Simulation summary

Calculations on H diffusion along the coincidence interface of Mo(110) with TiN(001) (matched at 12:10 surface cells, rotated by 26.2°, TiN strained by -1.9% and -4.1%) with RPBE (remark: the same calculation in r2SCAN missed its lab check; an idealized interface) yield a migration barrier of the interstitial H (along [-111]) of 0.51 eV and a migration barrier of the interstitial H (along [1-12]) of 0.51 eV.